First-principles data

We ran rev-vdW-DF2 on atomic O on the Al-terminated θ-CuAl2(001) surface (1.4 O atoms/nm², most stable site) (remark: this method missed its lab check on pure metals) and found that its formation energy of adsorbed O from H2O(g) with H2(g) as by-product (negative means exothermic) is -2.11 eV.

When Mo in place of one Rh atom 4.3 Å below the Al/Rh-terminated RhAl(110) surface is calculated with rev-vdW-DF2, the height of the molybdenum atom over the uppermost atoms of the pristine surface is -4.30 Å, the distance of Mo from the ideal lattice position is 0.04 Å, the closest molybdenum–aluminum contact distance is 2.59 Å, the closest molybdenum–rhodium contact distance is 3.01 Å, the Bader effective charge of Mo is -1.55 e and the largest shift in a host atom's position is 0.08 Å.

We ran r2SCAN+rVV10 on a van der Waals heterostructure of monolayer BN on polar monolayer In2Te3 (α-In2Se3 structure) (√3×√3 on 1×1 cells, rotated by 30°, the polar layer strained to fit, the polar layer's dipole away from BN, which lies on its sixfold side) (remark: not checked against measurements) and found that its valence band maximum relative to the vacuum above (at 0.29 of the way from Γ to M in the supercell's folded zone) is -5.609 eV, its layer-resolved VBM weight (layer 1, numbered bottom to top) is 99 %, its layer-resolved VBM weight (layer 2, numbered bottom to top) is 1 %, its conduction band minimum relative to the vacuum above (at M in the supercell's folded zone) is -4.613 eV, its contribution of layer 1 from the bottom to the conduction band minimum is 100 % and its contribution of layer 2 from the bottom to the conduction band minimum is 0.00 %.

We ran r2SCAN ΔSCF on r2SCAN+rVV10 geometries on an N atom (bonded to 2 H and C, and to Zr of the surface; donating an H bond to O) of intact adsorbed aniline on hydroxylated m-ZrO2(-111) at a bridging OH coverage of 4.5 nm⁻² (θ = 0.75 nm⁻²) (remark: not checked against measurements; a bond of the surface opens) and found that its N 1s core-level shift (CLS) referenced to N bonded to 2 H and C in a free aniline molecule is -0.88 eV, its initial-state part of the N 1s shift (relative to N bonded to 2 H and C in gaseous aniline) is 0.68 eV and its final-state (screening) part of the N 1s shift (relative to N bonded to 2 H and C in gaseous aniline) is -1.56 eV.

When Ru in place of one Si atom 1.4 Å below the Si-terminated MnP-type RhSi(011) surface (axes b < a < c) is calculated with rev-vdW-DF2, the height of the ruthenium atom over the uppermost atoms of the pristine surface is -1.40 Å, the distance of Ru from the ideal lattice position is 0.40 Å, the closest ruthenium–silicon contact distance is 2.34 Å, the closest ruthenium–rhodium contact distance is 2.47 Å, the Bader effective charge of Ru is -0.13 e and the largest shift in a host atom's position is 0.51 Å.

When Ge–S bond cleavage in GeH2(OH)-SGeH3 (a cluster model of GeS2) by HCl in aqueous solution (with 3 extra waters treated explicitly, 1 mol L⁻¹ preassembled etchant, direct pathway involving no adduct) is calculated with B3LYP-D4/C-PCM (remark: this method missed its lab check), the ΔG at 25 °C from the lower to the upper of the two points defining the ωB97M-V barrier is 61.6 kJ/mol.

When wurtzite-type GaN with gadolinium substituted on 8.33% of the cation sites ((0001) layer under equibiaxial strain of 0%, one Ga44Gd4N48 special quasi-random cell, domain-wall-free polarity inversion through the h-BN-like layered structure) is calculated with LDA (remark: the same calculation in r2SCAN+rVV10 missed its lab check; real films switch at far lower fields), the intrinsic E_c from the steepest slope of the path (forward) is 42.1 MV/cm and the E_c (intrinsic, max. path slope, backward) is 42.1 MV/cm.

We ran r²SCAN on orthorhombic nickel monosilicide (space group Pnma) (MnP-type, b < a < c, uniaxial compression along [010], all other stress components relaxed) and found that its min. Ni-Ni distance at max. stress (neighbors defined at zero strain) is 2.68 Å, its maximum Ni-Ni distance at maximum stress among pairs that are neighbors at zero strain is 2.69 Å, its smallest nickel–silicon separation at maximum stress between atoms that were neighbours at zero strain is 2.27 Å, its max. Ni-Si interatomic distance at max. stress (zero-strain neighbor list) is 2.38 Å, its min. Si-Si distance at max. stress (neighbors defined at zero strain) is 2.61 Å and its maximum Si-Si distance at maximum stress among pairs that are neighbors at zero strain is 2.61 Å.

We ran DD-PBE0 on HSE06 geometries on Ge on Si's site next to a vacancy of N in beta-Si3N4 (space group P63/m) (charge -2, spin 1/2, on the N site with 3 Si at a mean 1.74 Å, about Cs symmetry, nucleus: Si with 3 N at 1.75 to 1.80 Å and 1 Ge at 2.43 Å, 2.43 Å from the atom with the most spin, mean of 2 alike) and found that its ∫(ρ↑ − ρ↓) dV over the atom's Voronoi cell is 0.118 electrons.

When an F atom (bonded to Mo; 3.4 Å above the adsorbate-free surface's top heavy atom) of intact adsorbed MoF6 on bare cubic TaN(100), distorted (coverage 0.65 per nm²) is calculated with r2SCAN on r2SCAN+rVV10 geometries (remark: the thin slab distorts; the surface is metastable, as it has a lower form; at best metastable, as a reacted form is lower), the atoms-in-molecules (AIM) charge on F in the ground state is -0.63 e, the net Bader charge of the core-ionized fluorine atom, core-hole charge included is 0.02 e and the adsorbate Bader electron gain in the core-hole state (overstates charge transfer) is 0.76.

When TS2 for Si–N cleavage in Si(NH2)3-NHSi(CH3)3 (SiCN cluster model) by HF + H3O⁺ in water (3 further explicit waters, etchant at 1 mol/L, its parts already together, associative path; at this point: Si-O forms) is calculated with ωB97M-V/SMD//B3LYP-D4, the Wiberg bond index of the Si–N bond to the leaving group is 0.72, the IAO-derived charge of the silicon center is 1.76 e, the net atomic charge of the leaving N from IAO population analysis is -1.14 e and the Si-O Wiberg bond order (forming bond) is 0.10.

When a Ga atom (bonded to 4 O; 3.91 Å from the defect) at interstitial H (charge -1; as a hydroxyl; nearest metals Zn at 2.3 Å, Ga at 2.4 Å, Ga at 2.4 Å, In at 2.8 Å and In at 2.9 Å) in a-In–Ga–Zn–O with cation ratio In:Ga:Zn = 2:2:1 is calculated with HSE06 on r2SCAN geometries (remark: such values missed their lab check; a learned potential made the glass; it may ionize in a larger cell; metals trap two of the electrons, and in HSE06 such forms are almost never as stable as charge +1; the sign means little, as η is near 1), the C_Q (e²qQ/h) of ⁷¹Ga is -8.2 MHz.

When the reaction Te (adatom) + Si (top layer) → Te (top layer) + Si (adatom) (an adatom's exchange into the top layer) on clean Si(001)-(2×1) surface, ε_xx = ε_yy = +1.5% (surface supercell of 2.44 nm²) is calculated with HSE06-D3(BJ)//r2SCAN+rVV10 (remark: not checked against measurements; a bare dimer is flat rather than buckled in some state; a lower path may exist; a structure isn't fully relaxed; on this stretched face a flat dimer may be lower), the activation barrier is 2.38 eV and the E_a,rev is 1.44 eV.

When the gas-phase dissociative electron attachment e⁻ + Ag(Me-amd) → Ag⁻ + Me-amd (Me-amd: N,N'-dimethylacetamidinato) is calculated with r2SCAN-D4//ωB97X-D3(BJ) (remark: not checked against measurements), the thermodynamic threshold (T = 0 K) is 0.56 eV.

When interstitial hydrogen near the interface of a pseudomorphic Si0.5Ge0.5 layer on Si(001) (1.4 Å on the Si side of interface 1, coordinated by 2 Si at charge +1 and by 1 Si at charge -1) is calculated with HSE (remark: one site in one model; one charge is only metastable; this method missed its lab check; includes rebonding), the E_T,vert(-1→0) − E_V(Si0.5Ge0.5) is -0.22 eV, the ionic relaxation energy in charge state 0 after a vertical transition from charge state -1 is 0.18 eV and the offset ΔQ of the potential energy minima in the configuration coordinate diagram, 0/-1 is 5.7 amu^½ Å.

When one NH3 molecule in hydrogen-free a-SiOC containing 9 at.% carbon (Si42C10O64 cell) is calculated with rev-vdW-DF2 on r2SCAN+rVV10 geometries (remark: not checked against measurements; the glass is a bond-switching model; for the intact gas, which may also react with the glass; in some cells a lower path may be missing), the activation energy for permeation, from the gas phase to the top of the easiest path through the glass (median of 5 cells) is 0.42 eV and the median diffusion activation energy E_D (5 cells, maximum along the most favourable pathway through the glass, measured from the most stable site) is 1.66 eV.

We ran ωB97M-V without VV10//ωB97X-D3(BJ) on gaseous SiCl4(PMe3) (name: tetrachloro(trimethylphosphine)silicon) (remark: not checked against measurements) and found that its mean static electronic polarizability ⟨α⟩ is 21.2 Å^3.

We ran HSE06 on r2SCAN geometries on a Ga atom (bonded to 5 O; 3.60 Å from the defect) at interstitial H (charge -1; as H on metal; nearest metals Zn at 1.7 Å, In at 1.9 Å, Ga at 3.1 Å, Ga at 3.4 Å and Zn at 3.4 Å) in InGaZnO4 in a low-density amorphous state at 5.53 g/cm³ (remark: such values missed their lab check; a learned potential made the glass; usually not the lowest form at this charge) and found that its C_Q (e²qQ/h) of ⁷¹Ga is 8.6 MHz.

We ran PBE0-D3(BJ) on gaseous [AlH2(NH2)]2 and found that its interatomic distance between the central aluminum atom and the hydrogen atom of the ligand is 1.590 Å, its interatomic distance between the central aluminum atom and the nitrogen atom of the ligand is 1.956 Å, its q(Al) of the central atom, IAO is 0.82 e, its atoms-in-molecules (AIM) charge of the central Al atom is 2.34 e and its through-space distance between the two central atoms is 2.816 Å.

We ran ωB97X-D3(BJ) on the homogeneous gas-phase protolytic reaction between SiBr4 and HCl producing SiBr3Cl and HBr and found that its singlet TS entropy relative to isolated reactants (T = 298 K, p = 1 bar) is -130.4 J/(mol K) and its ΔZPE‡ (singlet, relative to separated reactants) is -1.4 kJ/mol.

When the gas-phase reaction AsCl2(SH) → AsCl2 + SH is calculated with PBE0-D3(BJ) (remark: not checked against measurements), the enthalpy of bond dissociation at 298 K is 245.1 kJ/mol and the reaction entropy at 298 K and 1 bar is 142 J/(mol K).

We ran r2SCAN + T-matrix and Boltzmann transport on the Ca_Si defect in 4H-carborundum (space group P6_3mc) (4H, Si(k) site, charge state +1, 3 unpaired electrons, free-carrier scattering neglected, defect concentration 1 × 10²⁰ cm⁻³) (remark: this method missed its lab check on dopants that give free carriers; the defect's scattering is probably a little low; leaves out scattering by the defect's spin or reorientation) and found that its average phonon-defect relaxation rate 1/τ at 2 THz, force-constant change only is 1.3 ns⁻¹, its average phonon-defect relaxation rate 1/τ at 3 THz, force-constant change only is 11 ns⁻¹, its average phonon-defect relaxation rate 1/τ at 4 THz, force-constant change only is 130 ns⁻¹, its average phonon-defect relaxation rate 1/τ at 6 THz, force-constant change only is 170 ns⁻¹, its average phonon-defect relaxation rate 1/τ at 8 THz, force-constant change only is 100 ns⁻¹ and its average phonon-defect relaxation rate 1/τ at 12 THz, force-constant change only is 97 ns⁻¹.

When the Mo_Al-N_i pair in cubic aluminium (space group Fm-3m) (108-atom host supercell, defects separated by 2.12 Å, no host atom adjacent to both, 3 aluminum atoms next to the nitrogen) is calculated with r²SCAN, the relaxation volume difference ΔΩ_rel (pair minus sum of isolated defects) is 2.3 Å^3, the maximum displacement d_max of the host atoms is 0.15 Å, the net Bader charge of molybdenum is -1.48 e, the shortest molybdenum-aluminum distance is 2.68 Å, the off-center displacement of Mo is 0.17 Å and the net Bader charge of nitrogen is -2.24 e.

We ran PBE0-D3(BJ)//ωB97X-D3(BJ) on the dissociative attachment process e + SiF2I2 → F⁻ + SiFI2 in the gas phase (remark: not checked against measurements) and found that its thermodynamic threshold (T = 0 K) is 2.95 eV.

When an O atom (of a hydroxyl; neighbours Zn at 2.01 Å (which has 4 O), Zn at 2.08 Å (5 O), In at 2.36 Å (6 O); H at 0.970 Å; 0.97 Å from the defect) at interstitial H (charge +1; as a hydroxyl; nearest metals Zn at 2.4 Å, Zn at 2.6 Å, Zn at 2.9 Å, In at 2.9 Å and In at 3.4 Å) in a-In–Ga–Zn–O with cation ratio In:Ga:Zn = 1:1:2 (broadened by 1 eV, energy scale aligned to the experimental peak of ZnO) is calculated with r2SCAN with half a core hole (remark: such values missed their lab check; a learned potential made the glass), the leading-edge position of the O K-edge XAS at σ_abs = 0.25 Mb is 533.60 eV, the center of mass of the O K-edge XAS spectrum between 528 and 548 eV is 539.98 eV, the O K-edge XAS peak position (1st of 4 peaks) is 536.5 eV, the energy position of oxygen K-edge XANES peak 2 of 4 is 539.6 eV, the O K-edge absorption peak energy (3rd of 4 peaks) is 542.8 eV and the location of the 4th of 4 maxima in the O K-edge absorption cross-section is 546.7 eV.

When 4H hexagonal CaGeO3 (stress-free, space group P31c) is calculated with r2SCAN+rVV10 (remark: not checked against measurements; the 4H hexagonal cell's phonons weren't tested), the min. lattice const. is 5.347 Å, the second-longest lattice constant is 5.347 Å, the longest lattice parameter is 9.072 Å, the V/f.u. is 56.16 Å^3 and the largest atomic shift from an ideal position is 0.72 Å.

When the Cl_i defect in orthorhombic palladium monosilicide (space group Pnma) is calculated with PBEsol + defect scattering theory (remark: not checked against measurements; a host atom left its site as it relaxed), the average residual resistivity per at.% over crystal directions, dilute limit is 62.8 μΩ cm per at.%.

We ran optB88-vdW//rev-vdW-DF2 on Ru(10-15) with adsorbed CH2C(C)C (remark: the same calculation in rev-vdW-DF2 missed its lab check) and found that its energy of formation from CH4(g) and H2(g) is 4.04 eV.

When gaseous BCl2 (name: boron dichloride) is calculated with ωB97M-V//ωB97X-D3(BJ), the cation energy change on optimisation from the neutral molecule's geometry is -1.50 eV and the energy of the optimised anion relative to the vertically formed anion is -0.64 eV.

When Si(nPr)(OMe)3 adsorbed on bare Mo(110) (adsorbed as the whole molecule, 0.65 per square nanometre) is calculated with vdW-DF2 (remark: at best metastable, as a reacted form is lower in r2SCAN+rVV10), the d_min(O_ads-Mo_surf) is 2.49 Å.

When the loss of one N(CH3)2 ligand from Al(N(CH3)2)2(Cp)* to give Al(N(CH3)2)(Cp)* and N(CH3)2* on the Al/Co termination of CoAl(110) is calculated with optB88-vdW//rev-vdW-DF2 (remark: this method puts whole depositions too far uphill; the program warned about an electronic state), the reaction energy with each species adsorbed separately is 0.06 eV.

When an O atom (bonded to 1 In and 2 Ga; 2.84 Å from the defect) at an O vacancy (charge 0; the missing O was bonded to 2 In and 1 Ga; nearest metals Ga at 1.6 Å, In at 2.0 Å, In at 2.2 Å, Ga at 3.0 Å and In at 3.5 Å) in amorphous indium-gallium oxide (3:1 In:Ga) is calculated with r²SCAN (remark: not checked against measurements; a learned potential made the glass; with the core hole its sign may differ), the initial-state O 1s core-level binding energy shift relative to the O average in the defect-free film is 0.08 eV and the initial-state O 1s core-level shift (CLS) from the same atom's binding energy in the pristine structure is 0.06 eV.